First-principles data

## fcc Cu(111) / AlNi-terminated Cmmm Ni5Al3(001) junction, bottom-to-top order, commensurate at 14:3 surface unit cells, ≤2.5% strain, close-packed directions aligned
r2SCAN meta-GGA results
remark: this method missed its lab check; an idealized interface; it has moments that may be an artifact
work of adhesion between the lower Cu and the upper Ni5Al3: 3.00 J m-2

## heterophase boundary joining fcc Rh(111) to C40-structured TaSi2(0001), bottom-to-top order, commensurate at 3:1 surface unit cells, ≤1.3% strain, close-packed directions aligned
r2SCAN meta-GGA results
remark: this method missed its lab check; an idealized interface; it has moments that may be an artifact
work of adhesion between the lower Rh and the upper TaSi2: 5.32 J m-2

## the rock-salt TaC(001) / fcc Ir(111) junction, listed from the bottom up, matched at 10:15 surface cells, strained by up to 1.9%, each crystal's close-packed rows turned from the last one's by 4°
DFT (PBEsol) results
remark: the same calculation in r2SCAN missed its lab check; an idealized interface
work of adhesion of Ir on TaC: 3.07 J m-2

## two-terminal structure with fcc Ir(111) leads joined by a bcc Ta(110) film of 7 atomic layers, stacking sequence from the bottom, 6:5:6 surface-cell match, coherency strain at most 0.9%, relative azimuthal rotation of close-packed rows between neighbours 19° then 19°, twin relationship between the leads
DFT (PBEsol) results
remark: the same calculation in r2SCAN missed its lab check; an idealized interface
thermodynamic work of adhesion, Ta/upper Ir interface: 5.75 J m-2

## hcp Ru(0001) (bottom) / RuAl(110) in the CsCl structure (top), bottom-to-top order, commensurate at 15:8 surface unit cells, ≤2% strain, close-packed directions aligned
r2SCAN meta-GGA results
remark: this method missed its lab check; an idealized interface; it has moments that may be an artifact
work of adhesion between the lower Ru and the upper RuAl: 4.70 J m-2

## two-terminal structure with fcc Rh(111) leads joined by a bcc Ta(110) film of 2 atomic layers, stacking sequence from the bottom, 11:9:11 surface-cell match, coherency strain at most 0.4%, relative azimuthal rotation of close-packed rows between neighbours 5° then 5°, untwinned leads of identical orientation
DFT (PBEsol) results
remark: the same calculation in r2SCAN missed its lab check; an idealized interface
thermodynamic work of adhesion, Ta/upper Rh interface: 5.78 J m-2

## the coincidence interface of tetragonal MoSi2(110) with N-terminated WC-type TaN(0001), matched at 4:9 surface cells, rotated by 0.1°, TaN strained by 2.8% and 2.5%
r2SCAN meta-GGA results
remark: this method missed its lab check; an idealized interface; its electronic or magnetic state is unsure; the parted face is only metastable
work of adhesion, W_ad: 2.63 J m-2

## Rh(111) under a methylated silica monolayer that faces it with 4 hydroxyl groups per Si8O12 cell, a proxy for a low-k dielectric
RPA results
remark: not checked against measurements; an idealized interface; sensitive to the k-points
work of adhesion, W_ad: 0.194 J m-2

## interface of fcc Rh and C11b WSi2 with Rh(111) ∥ WSi2(110), bottom-to-top order, commensurate at 3:1 surface unit cells, ≤1.7% strain, close-packed directions aligned
RPBE results
remark: the same calculation in r2SCAN missed its lab check; an idealized interface
work of adhesion between the lower Rh and the upper WSi2: 4.12 J m-2

## fcc Cu(111) / Hf-terminated CuAl2-type Hf2Si(110) junction, bottom layer named first, 13:3 surface-cell coincidence, residual strain ≤ 0.9%, close-packed rows at 11° to those of the preceding crystal
RPBE results
remark: the same calculation in r2SCAN missed its lab check; an idealized interface
work of adhesion between the lower Cu and the upper Hf2Si: 2.42 J m-2

## Al-terminated θ-CuAl2(110) / 7 atomic planes of Ti-terminated rock-salt TiN(111) / Al-terminated θ-CuAl2(110) junction, bottom-up layer order, 7:19:7 surface meshes in the common cell, largest strain 1.8%, in-plane misorientation of close-packed rows 10° between layers 1 and 2 and 10° between layers 2 and 3
RPBE results
remark: the same calculation in r2SCAN missed its lab check; an idealized interface
W_adh of the upper CuAl2 on TiN: 2.61 J m-2

## fcc Rh(111)/Ta-terminated rocksalt TaN(111)/fcc Rh(111) heterostructure with a TaN thickness of 11 atomic planes, stacking sequence from the bottom, 4:3:4 surface-cell match, coherency strain at most 0.1%, relative azimuthal rotation of close-packed rows between neighbours 30° then 30°, twin relationship between the leads
r2SCAN meta-GGA results
remark: this method missed its lab check; an idealized interface; it has moments that may be an artifact; a lower structure may exist
adhesion energy between the TaN and the upper Rh: 5.95 J m-2